Q: What does r²SCAN give for Ga_Si at the a-Ti0.50Si0.50/Si contact (plane 3, site 2, 4 Si neighbours, sample 1)?
A: The volume increase due to the dopant is -0.325 Å^3, the residual energy after dopant removal is 0.00049 eV and the magnitude of the residual volume change ΔV_res after dopant removal is 0.17 Å^3.

Q: What does r²SCAN give for P for Ge in plane 1 (site 3, with 2 Ti and 3 Ge as neighbours) at a contact of amorphous Ti0.50Ge0.50 on Ge, sample 1?
A: The volume increase due to the dopant is -3.06 Å^3, the residual energy after dopant removal is -0.00035 eV and the magnitude of the residual volume change ΔV_res after dopant removal is 0.049 Å^3.

Q: What does r²SCAN give for Sb_Si at the a-Pt0.50Si0.50/Si contact (plane 5, site 1, 4 Si neighbours, sample 1)?
A: The volume increase due to the dopant is 7.55 Å^3, the residual energy after dopant removal is 0.00074 eV and the magnitude of the residual volume change ΔV_res after dopant removal is 0.22 Å^3.

Task: estimate the r²SCAN result for C for Ge in plane 1 (site 3, with 1 Ti, 2 Ge and 1 Si as neighbours) at a contact of amorphous Ti0.33(Si,Ge)0.67 on Si0.5Ge0.5, sample 2.
Answer: volume increase due to the dopant -6.86 Å^3, residual energy after dopant removal -0.0010 eV and magnitude of the residual volume change ΔV_res after dopant removal 0.19 Å^3

Task: estimate the r²SCAN result for B_Si at the a-Ti0.50Si0.50/Si contact (plane 4, site 1, 4 Si neighbours, sample 1).
Answer: volume increase due to the dopant -12.5 Å^3, residual energy after dopant removal 0.00048 eV and magnitude of the residual volume change ΔV_res after dopant removal 0.0081 Å^3

Q: What does r²SCAN give for the As impurity occupying Si site 2 in the amorphous Ti0.50Si0.50 contact film on Si (sample 8, neighbouring atoms: 2 Ti and 4 Si)?
A: The volume increase due to the dopant is 7.65 Å^3, the residual energy after dopant removal is 0.0099 eV and the magnitude of the residual volume change ΔV_res after dopant removal is 3.0 Å^3.

Q: What does r²SCAN give for the Sn_Si defect coordinated to 4 Ti and 3 Si at site 4 in plane 1 of Si/a-Ti0.50Si0.50 junction sample 1?
A: The volume increase due to the dopant is 12.5 Å^3, the residual energy after dopant removal is 0.11 eV and the magnitude of the residual volume change ΔV_res after dopant removal is 3.0 Å^3.

Q: What does r²SCAN give for P for Si in plane 2 (site 3, with 1 Ti, 3 Ge and 1 Si as neighbours) at a contact of amorphous Ti0.33(Si,Ge)0.67 on Si0.5Ge0.5, sample 4?
A: The volume increase due to the dopant is -1.34 Å^3, the residual energy after dopant removal is 0.0012 eV and the magnitude of the residual volume change ΔV_res after dopant removal is 0.041 Å^3.

Task: estimate the r²SCAN result for Sb substituting for Si in atomic layer 2 (site 3, coordinated by 1 Ti, 2 Ge and 2 Si) in sample 2 of an amorphous Ti0.62(Si,Ge)0.38 contact on Si0.5Ge0.5.
Answer: volume increase due to the dopant 6.12 Å^3, residual energy after dopant removal -0.023 eV and magnitude of the residual volume change ΔV_res after dopant removal 3.6 Å^3

Q: What does r²SCAN give for In_Si at the a-Ti0.50Si0.50/Si contact (plane 3, site 1, 4 Si neighbours, sample 11)?
A: The volume increase due to the dopant is 2.58 Å^3, the residual energy after dopant removal is 0.00081 eV and the magnitude of the residual volume change ΔV_res after dopant removal is 0.11 Å^3.

Task: estimate the r²SCAN result for substitutional Se on Si site 1 (2 Ge and 2 Si neighbours) in plane 1 of the a-Ti0.50(Si,Ge)0.50/Si0.5Ge0.5 contact (wide sample 1).
Answer: volume increase due to the dopant 3.74 Å^3, residual energy after dopant removal 0.00095 eV and magnitude of the residual volume change ΔV_res after dopant removal 0.16 Å^3

Q: What does r²SCAN give for the Sb-doped a-Ti0.50Si0.50/Si contact (wide-cell sample 6, dopant on Si site 6 in plane 4, with 4 Si neighbors)?
A: The volume increase due to the dopant is 6.73 Å^3, the residual energy after dopant removal is 0.00092 eV and the magnitude of the residual volume change ΔV_res after dopant removal is 0.049 Å^3.

Q: What does r²SCAN give for P_Si at the a-Co0.50Si0.50/Si contact (plane 2, site 1, 4 Si neighbours, sample 2)?
A: The volume increase due to the dopant is -1.45 Å^3, the residual energy after dopant removal is -5e-05 eV and the magnitude of the residual volume change ΔV_res after dopant removal is 0.23 Å^3.

Q: What does r²SCAN give for P_Si at the a-Ti0.50Si0.50/Si contact (plane 5, site 4, 4 Si neighbours, sample 14)?
A: The volume increase due to the dopant is 1.31 Å^3, the residual energy after dopant removal is 0.00012 eV and the magnitude of the residual volume change ΔV_res after dopant removal is 0.29 Å^3.

Q: What does r²SCAN give for the S_Si defect coordinated to 2 Ti and 5 Si at site 1 in plane 1 of Si/a-Ti0.62Si0.38 junction sample 2?
A: The volume increase due to the dopant is -8.53 Å^3, the residual energy after dopant removal is 0.00065 eV and the magnitude of the residual volume change ΔV_res after dopant removal is 0.23 Å^3.

Task: estimate the r²SCAN result for the In_Si defect coordinated to 2 Co and 3 Si at site 4 in plane 2 of Si/a-Co0.50Si0.50 junction sample 1.
Answer: volume increase due to the dopant 10.6 Å^3, residual energy after dopant removal 0.00024 eV and magnitude of the residual volume change ΔV_res after dopant removal 0.16 Å^3

Q: What does r²SCAN give for the As-doped a-Ti0.33(Si,Ge)0.67/Si0.5Ge0.5 contact stack (sample 3, dopant substituted for Ge at site 5 of the amorphous film, local environment of 3 Ti and 2 Si)?
A: The volume increase due to the dopant is -2.81 Å^3, the residual energy after dopant removal is 0.00038 eV and the magnitude of the residual volume change ΔV_res after dopant removal is 0.027 Å^3.

Task: estimate the r²SCAN result for C in a void on the film side of the a-Co0.50Si0.50/Si interface (sample 1, site 1, neighbors: 3 Si).
Answer: volume increase due to the dopant 2.30 Å^3, residual energy after dopant removal 0.032 eV and magnitude of the residual volume change ΔV_res after dopant removal 0.89 Å^3

Q: What does r²SCAN give for S for Si in plane 1 (site 1, with 2 Ge and 2 Si as neighbours) at a contact of amorphous Ti0.50(Si,Ge)0.50 on Si0.5Ge0.5, sample 11?
A: The volume increase due to the dopant is -0.559 Å^3, the residual energy after dopant removal is 0.00018 eV and the magnitude of the residual volume change ΔV_res after dopant removal is 0.085 Å^3.

Q: What does r²SCAN give for the Se_Si defect coordinated to 1 Co and 4 Si at site 4 in plane 2 of Si/a-Co0.50Si0.50 junction sample 2?
A: The volume increase due to the dopant is 9.13 Å^3, the residual energy after dopant removal is 0.0011 eV and the magnitude of the residual volume change ΔV_res after dopant removal is 0.031 Å^3.

Q: What does r²SCAN give for Sb for Si in plane 5 (site 1, with 4 Si as neighbours) at a contact of amorphous Mo0.33Si0.67 on Si, sample 2?
A: The volume increase due to the dopant is 7.04 Å^3, the residual energy after dopant removal is 0.017 eV and the magnitude of the residual volume change ΔV_res after dopant removal is 0.14 Å^3.

Task: estimate the r²SCAN result for Al in a void on the film side of the a-Ti0.50Si0.50/Si interface (wide sample 3, site 1, coordinated by 2 Ti and 6 Si).
Answer: volume increase due to the dopant 16.6 Å^3, residual energy after dopant removal 0.0022 eV and magnitude of the residual volume change ΔV_res after dopant removal 0.0070 Å^3

Task: estimate the r²SCAN result for the B impurity occupying Ge site 5 in the amorphous Ti0.50Ge0.50 contact film on Ge (sample 3, neighbouring atoms: 5 Ti and 3 Ge).
Answer: volume increase due to the dopant -4.75 Å^3, residual energy after dopant removal 0.00021 eV and magnitude of the residual volume change ΔV_res after dopant removal 0.14 Å^3

Q: What does r²SCAN give for the C impurity occupying Si site 10 in the amorphous Ti0.50Si0.50 contact film on Si (sample 17, neighbouring atoms: 6 Ti and 1 Si)?
A: The volume increase due to the dopant is -10.0 Å^3, the residual energy after dopant removal is 0.0012 eV and the magnitude of the residual volume change ΔV_res after dopant removal is 0.23 Å^3.

Q: What does r²SCAN give for Al_Si at the a-Ni0.50Si0.50/Si contact (plane 2, site 3, 4 Si neighbours, sample 4)?
A: The volume increase due to the dopant is 0.935 Å^3, the residual energy after dopant removal is 0.0012 eV and the magnitude of the residual volume change ΔV_res after dopant removal is 0.029 Å^3.

Task: estimate the r²SCAN result for the Sn dopant occupying Si site 1 in layer 1 of an amorphous Ti0.50(Si,Ge)0.50 contact to Si0.5Ge0.5 (2 Ge and 2 Si nearest neighbors, sample 13).
Answer: volume increase due to the dopant 8.08 Å^3, residual energy after dopant removal 0.00079 eV and magnitude of the residual volume change ΔV_res after dopant removal 0.032 Å^3

Task: estimate the r²SCAN result for B substituting for Si in atomic layer 1 (site 1, coordinated by 1 Ti, 1 Ge and 3 Si) in sample 18 of an amorphous Ti0.50(Si,Ge)0.50 contact on Si0.5Ge0.5.
Answer: volume increase due to the dopant -8.22 Å^3, residual energy after dopant removal 0.0011 eV and magnitude of the residual volume change ΔV_res after dopant removal 0.28 Å^3

Task: estimate the r²SCAN result for Sn_Si at the a-Ni0.50Si0.50/Si contact (plane 5, site 3, 4 Si neighbours, sample 4).
Answer: volume increase due to the dopant 7.04 Å^3, residual energy after dopant removal 0.00014 eV and magnitude of the residual volume change ΔV_res after dopant removal 0.18 Å^3

Q: What does r²SCAN give for Al_Ge at the a-Ti0.50(Si,Ge)0.50/Si0.5Ge0.5 contact (plane 4, site 3, 1 Ge + 3 Si neighbours, sample 4)?
A: The volume increase due to the dopant is -1.02 Å^3, the residual energy after dopant removal is 0.00060 eV and the magnitude of the residual volume change ΔV_res after dopant removal is 0.60 Å^3.

Q: What does r²SCAN give for the B impurity occupying Si site 1 in the amorphous Hf0.50Si0.50 contact film on Si (sample 4, neighbouring atoms: 3 Hf and 3 Si)?
A: The volume increase due to the dopant is -6.23 Å^3, the residual energy after dopant removal is 0.00023 eV and the magnitude of the residual volume change ΔV_res after dopant removal is 0.23 Å^3.